{"compound": "tetragonal InSiGeNbO₈", "space_group": "#119", "method": "GGA-PBE", "remark": "doubtful: it includes the strain energy of another functional's geometry", "ΔE_mix vs. I4̄m2 InSi₂NbO₈ and I4̄m2 InGe₂NbO₈ [meV per atom]": 9.027}